Computed values

formula, symmetry, case, observed, method, remark, result
CaGa₂As₂ (112̄0) surface, R3̄m, thickness t = 6.1 Å, -, rev-vdW-DF2, doubtful, electron work function 4.1 eV
VMoS2Te2, P-6m2, "As substituting for S, 12.5% As", -, PBE+D3(BJ), -, a-axis length 3.347 angstrom; length of lattice vector c 12.50 angstrom; mean dopant-site bond length (CN = 3) 2.461 angstrom; ΔV_atom/V_atom 2.749 %
2H-WSe₂, -, "neutral W vacancy, +2.4% biaxial (0001) strain, 24-atom supercell, Se-rich conditions", -, PBE+D3(BJ), -, defect formation energy 3.1 eV
LiBSe₂ (112̄0) surface, P3m1, thickness t = 5.3 Å, -, LDA, -, electron affinity χ 4.2 eV
MgTiO₃, -, "Cl at the O position in a sheet, substituted fraction x = 1/18", -, WC, -, computed widest band gap in the vicinity of the Fermi level 2.819 eV; computed HOMO-LUMO energy gap ΔE_HL 0.431 eV
Bi2Sb2SeTe5, -, "neutral Te vacancy (next to 2 Bi and 1 Sb) in a sheet, 20-atom cell", -, PBEsol, -, thickness t measured between outermost atomic centres 7.410 angstrom; average outward relaxation of the first-neighbor shell around the defect -0.083 angstrom; largest displacement magnitude among host-lattice atoms 0.164 angstrom
ordered Cd₀.₅Zn₀.₅Sn₀.₅Ge₀.₅O₃, R3, -, -, PBEsol, -, directional harmonic mean hole mass ⟨1/m_h*⟩⁻¹ 2.931 m₀
α-WO₃ (100) surface, P4/ncc, thickness t = 10.5 Å, WO3 (P21/c): electron affinity 6.4 eV, vdW-DF-cx, -, electron affinity χ 6.9 eV
hexagonal YH₃O₃, P6₃/m, -, formation enthalpy -337.6 kcal/mol (298 K), SevenNet-l3i5+D3(BJ) (machine-learned potential), -, heat of formation -2.0 eV/atom
TiVO4, P21/m, -, -, PBEsol, -, magnetization M 0.2 μB/atom
ordered Cd₀.₂Zn₀.₈Te, R3m, -, -, PBEsol, -, heat of formation -0.4 eV/atom
cubic diamond (C), -, "substitutional Si, substituted fraction x = 1/32", -, PBEsol, -, substitutional energy 3.8 eV
Ga₂AlAs₂Sb, P3m1, "Se at the As position (next to 3 Al and 1 Ga), substituted fraction x = 1/8", -, PBEsol, doubtful, substitutional energy 0.2 eV
SiC, I4̄m2, "B at the Si position, 3.7% B doping, +1% biaxial strain in the (001) plane", -, PBE, -, a-axis length 3.133 angstrom; length of lattice vector c 4.320 angstrom; mean dopant-site bond length (CN = 4) 1.778 angstrom; ΔV_atom/V_atom -0.836 %
fluorite-type NiSi₂ (111) surface, -, thickness t = 12.4 Å, -, PBEsol, -, nearest-neighbor distance averaged over all atoms 2.316 angstrom; vertical distance between the film's topmost and bottommost nuclei 10.70 angstrom; shortest interatomic distance 2.297 angstrom
Sc2TaNbO8, P2, -, -, LDA, -, computed energy band gap 3.7 eV
ordered Na₀.₅Li₀.₅NbO₃, R3, "neutral Na vacancy, calculated in a cell of 40 atoms", -, PBE, -, average outward relaxation of the first-neighbor shell around the defect 0.064 angstrom; largest displacement magnitude among host-lattice atoms 0.088 angstrom
ordered Ba₁.₅Sr₀.₅ZrSnO₆, I4mm, -, -, rigid-ion Morse (force field), -, V/N 14 Å^3/atom
Ta₂VB₆, R3̄m, "neutral Ta antisite on the vanadium site, calculated in a cell of 36 atoms", -, r2SCAN+SOC, -, electronic density of states near the Fermi level (within about 0.4 eV) 0.356 states/eV per atom
RuCuAl₄, I422, "Ga at the Al position, substituted fraction x = 1/16", -, optB88-vdW, doubtful: it includes the strain energy of another functional's geometry, substitutional energy 0.3 eV
Ti₂AuCu, P4mm, "Zr at the Ti position (next to 2 Au, 4 Cu and 8 Ti), 12.5% Zr-doped", -, PBEsol, -, a-axis length 3.216 angstrom; length of lattice vector c 5.995 angstrom; mean dopant-site bond length (CN = 14) 2.937 angstrom; ΔV_atom/V_atom 2.541 %
ordered GeS₀.₅Te₀.₅, Pm, "neutral Te vacancy, (001) biaxial strain ε = +0.8% (indexed on the ordered crystal's axes), 32 atoms per cell", -, PBE, -, average outward relaxation of the first-neighbor shell around the defect -0.105 angstrom; largest displacement magnitude among host-lattice atoms 0.567 angstrom
HfSSe, P3̄m1, "Zr at the Hf position (next to 6 S), substituted fraction x = 1/8", -, r2SCAN+rVV10, -, computed widest band gap in the vicinity of the Fermi level 0.605 eV; computed HOMO-LUMO energy gap ΔE_HL 0.605 eV
MnTe, P63/mmc, "neutral C interstitial, 32-atom cell", -, r2SCAN+rVV10, not the ground state, electronic density of states near the Fermi level (within about 0.4 eV) 0.491 states/eV per atom; spin polarization ratio near the Fermi energy 4.90 %; total spin magnetic moment of the cell 65.52 Bohr magnetons; highest spin moment of any atom 4.044 Bohr magnetons
Sb₂POCl (100) surface, P4/nmm, thickness t = 3.9 Å, -, PBE+D3(BJ), doubtful: it includes the strain energy of another functional's geometry, surface energy σ 0.5 J/m2
Ti2MoIrSi4, Pm, "neutral Ir-on-Mo antisite, 32-atom cell, from the pure elements", -, r2SCAN, -, defect formation energy -0.5 eV
LaYGeI₂, R3m, -, -, LDA, -, min. optical phonon freq. at Γ (imag. as negative) 58.65 1/cm
Ga₃PAsSb, P3m1, -, -, LDA, -, V/N 23 Å^3/atom
D022 NbAl₃ (100) surface, -, thickness t = 7.6 Å, -, PET-OMAD-S (machine-learned potential), -, surface energy σ 2.0 J/m2
PtS₂, P3̄m1, "P at the S position, 1-in-18 doping, with -0.8% equibiaxial strain parallel to (0001)", -, LDA, doubtful: it includes the strain energy of another functional's geometry, substitutional energy 0.3 eV
NiPt₃Si₄, Pm, "As at the Si position (next to 1 Ni, 5 Pt and 2 Si), 25% As-doped", -, r2SCAN, -, electronic density of states near the Fermi level (within about 0.4 eV) 0.313 states/eV per atom
IrPtAl₃ (112̄0) surface, P3m1, thickness t = 6.3 Å, -, WC, -, electronic density of states near the Fermi level (within about 0.2 eV) 0.450 states/eV per atom